Task: estimate the r²SCAN+rVV10 result for InGeSb (Pbcn).
Answer: volume 30.3 Å³ per atom